With r2SCAN, we obtain for the 11 O atoms (those within 4 Å of the defect) at an O vacancy holding one H (charge +1; as H on metal; the missing O was bonded to 3 In; nearest metals In at 2.0 Å, In at 2.3 Å, In at 2.4 Å, In at 3.1 Å and In at 3.6 Å) in amorphous phase of In-Ga-Zn-O with 10:1:1 cation stoichiometry (remark: not checked against measurements; a learned potential made the glass; without the cell's charged background, about 0.2 eV higher per unit of positive charge) an average initial-state O 1s core-level binding energy shift relative to the same atoms in the defect-free structure of 0.04 eV.